DFT results

formula; symmetry; functional; remark; cross-section at the first peak of the Cl K edge by the Bethe-Salpeter equation [Mb]
Na₂TlCl₃; No. 26; the Bethe-Salpeter equation for an X-ray absorption spectrum (on r²SCAN's bands); at one of Cl's 3 sites; 0.24
NaBi3O4Cl2; Amm2; the Bethe-Salpeter equation for an X-ray absorption spectrum (on r²SCAN's bands); at one of Cl's 2 sites; 0.18